r2SCAN gives antiperovskite Fe3RhN a transport spin polarisation P_t of -10 %, a smallest unscreened plasma frequency for any polarisation direction of 3.35 eV, a plasma frequency maximized over polarization directions of 3.35 eV, a product of bulk resistivity and electron mean free path of 14.2 10⁻¹⁶ Ω m², a resistivity times electron mean free path along the axis where the product is smallest of 14.2 10⁻¹⁶ Ω m² and a ρλ figure of merit along the least favorable axis of 14.2 10⁻¹⁶ Ω m².